Calculated properties

| Crystal | Symmetry | Theory | ΔHf [eV atom⁻¹] |
|---|---|---|---|
| monoclinic Bi2NiS6Si | P21/c, monoclinic | r²SCAN+rVV10 | -0.4 |